Compound, Symmetry, measured, Theory, Result
C22H28Br2N4O2PdS2, P-1, -, r²SCAN+rVV10, average net Bader charge per Br atom -0.47 e
silver orthosilicate, P4_2/n, -, r2SCAN, hole effective mass m_h* in the (001) plane 1.2 m0; effective mass of holes in the c direction 1.7 m0
Ca3Al2P4, Pnnm, "Ca3Al2P4 (monoclinic, C2/c): density 2.474 g/cm³ (200 K, calculated from X-ray cell)", r2SCAN, elastic shear modulus 39.1 GPa; tensile modulus 95.5 GPa; Poisson's coefficient ν 0.22; crystal density 2.47 g cm⁻³; incompressibility K 52.4 GPa; A_U 1.0
Ba2MgIn3, Fmmm, -, r2SCAN, volume 34.3 Å³/atom
La3SbO7, Cmcm, -, r2SCAN, effective mass of electrons along the crystallographic a axis 0.52 m0; electron effective mass along b 0.73 m0; electron mass parallel to the c-axis 0.76 m0
C24H31KN4O16, P-1, -, r²SCAN+rVV10 shifted to the HSE06 gap, static index of refraction (electronic only) 1.74; high-frequency relative permittivity 3.03; real part of the complex refractive index at 589 nm 1.82; long-wavelength Δn 0.398; birefringence value (Δn) at λ = 589 nm 0.519; Abbe number 10
Fe3InGe2, P6/mmm, -, r2SCAN, CIE L* 79; a* coordinate in CIELAB color space -2; b* (CIELAB color) 6; C* 6
CaFe2SiP, I4mm, -, r2SCAN, bulk elastic modulus 110 GPa
Lu2CrH6, Fm-3m, -, r²SCAN with spin–orbit coupling, valence-band spin splitting Δ_v 0.00 meV; spin-splitting coefficient α_VB 0.00 eV Å; CB spin splitting 0.00 meV; k-linear conduction-band spin-splitting coefficient 0.00 eV Å
RbCuTe, P-6m2, -, r²SCAN+rVV10, average QTAIM atomic volume of Rb 28.5 Å³; average QTAIM atomic volume of Cu 21.1 Å³; average QTAIM atomic volume of Te 41.1 Å³
NpZn3P3, P63/mmc, -, r2SCAN, Np 6d PDOS at E_F (states/eV/Np atom) 0.17; Np 5f PDOS at E_F (states/eV/Np atom) 0.10; Zn 3d PDOS at E_F (states/eV/Zn atom) 0.003; P 3p PDOS at E_F (states/eV/P atom) 0.043
NbV5Rh2, P-4m2, -, r2SCAN, volume 14.0 Å³/atom
C3H3NO2S2, P21/c, -, r²SCAN+rVV10, zz component of the N electric-field-gradient tensor in its principal axis system 2.16 ×10²¹ V/m²; EFG asymmetry parameter η at the N site 0.94; magnitude of the N quadrupole coupling constant 1.07 MHz; highest ν_NQR(N) 1.05 MHz
ThCu2Ge2, I4/mmm, -, r2SCAN, average net Bader charge per Th atom 1.77 e; average net Bader charge per Cu atom -0.20 e; average net Bader charge per Ge atom -0.68 e
MgNi2Cu3, P6/mmm, -, r2SCAN, C11 218 GPa; C12 94.5 GPa; C13 83.7 GPa; C33 281 GPa; C44 58.8 GPa
Ba2Cu2CoAmO7, Pmm2, -, r²SCAN+U, density of states at the Fermi energy 0.12 per eV per atom
MnSb2O6Se, C2/c, -, r²SCAN+U, E_above_hull 284 meV/atom; crystal density 5.20 g cm⁻³; DFT+SOC formation energy -1.319 eV per atom
Y3Ni8Zn, R3m, -, r2SCAN, imaginary part of the interband dielectric function at 0.5 eV 72; imaginary part of the interband dielectric function at 0.75 eV 70; imaginary part of the interband dielectric function at 1 eV 44; imaginary part of the interband dielectric function at 1.25 eV 38; imaginary part of the interband dielectric function at 1.5 eV 30; imaginary part of the interband dielectric function at 2 eV 20
Cs2PO4, P2_1/m, -, r²SCAN+rVV10, E(VB) − E(VB−1) in the spin channel of the valence-band maximum 0.02 eV; energy separation between the spin-up and spin-down valence-band maxima 0.39 eV
AuAsF6, Ia-3, -, r2SCAN, volume 13.4 Å³/atom
FePt6Au, P4/mmm, -, r2SCAN, C11 302 GPa; C12 220 GPa; C13 205 GPa; C33 303 GPa; C44 76.8 GPa; C66 97.9 GPa
La2AgSn, Fm-3m, -, r2SCAN, saturation magnetisation μ_0M_s 0.094 T; spin polarization at E_F 28 %
RbCeNiSe3, Cmcm, -, r²SCAN+rVV10, "m*_h,a 4.7 m0; effective mass of holes in the c direction 11 m0; m_h* along b 29 m0"
PuNi5, P6/mmm, -, r2SCAN, magnetic moment at the Pu site 4.63 Bohr magnetons
Rb2TlCaCl5, P4/mmm, -, r²SCAN+rVV10, energy spacing of the two uppermost valence bands 0.54 eV
AuGe2, Pnnm, -, r2SCAN, NN Ge–Ge separation 2.49 Å; minimum gold–germanium bond distance d_min 2.55 Å
KLuCoO3, Cmcm, -, r²SCAN+U shifted to the HSE06 gap, "E_onset (direct absorption, α = 1/μm) 3.57 eV; calculated excess of the optical onset over the energy gap 0.03 eV; E_onset (direct absorption, α = 10/μm) 4.70 eV; direct contribution to the absorption coefficient at 589 nm 0.00 per μm; maximum theoretical PV efficiency for a 0.5-micrometer-thick absorber (direct absorption only) 0.8 %"
TlCoF5, C2/c, -, r²SCAN+U, m_e* (DOS) 0.58 m0; conduction-band effective DOS at 300 K 1.1e+19 cm^-3; energy distance to the next-lowest conduction band with the same spin orientation 1.16 eV; density-of-states mass m_d* for holes 22 m0; effective density of states in the valence band at 300 K 2.6e+21 cm^-3; E(VB) − E(VB−1) in the spin channel of the valence-band maximum 0.00 eV
Ba3ZnO, Pm-3m, -, r²SCAN+rVV10, enthalpy of formation -1.17 eV per atom
Rh6IrZn, P4/mmm, -, r2SCAN, elastic shear modulus 138 GPa; tensile modulus 352 GPa; Poisson's coefficient ν 0.28; crystal density 13.2 g cm⁻³; incompressibility K 264 GPa; A_U 0.26
Sn3S4, C2/m, -, HSE06, calculated E_gap 0.74 eV
ScZn11Si, C2/m, -, r2SCAN, R at λ = 450 nm 70 %; R at λ = 550 nm 70 %; R at λ = 633 nm 68 %; R at λ = 650 nm 68 %